* Ca1 Cl6 Na1 Ti1 (space group C2/c): hybrid DFT (HSE06) calculated band gap 2.7 eV